| Compound | Space group | System | Method | Remark | tin-119 hyperfine tensor eigenvalue with the smallest absolute value [MHz] | ¹¹⁹Sn hyperfine A-tensor eigenvalue with the second-largest absolute value [MHz] | tin-119 hyperfine tensor eigenvalue with the largest absolute value [MHz] |
|---|---|---|---|---|---|---|---|
| rutile SnO2 | P42/mnm | Cd on Sn's site, charge -1, spin 1/2, about C2h symmetry, nucleus: Sn with 6 O at 2.01 to 2.08 Å, 3.63 Å from the atom with the most spin, mean of 4 alike | HSE06 | the isotropic part lacks core polarization | 69.8 | 74.0 | 74.6 |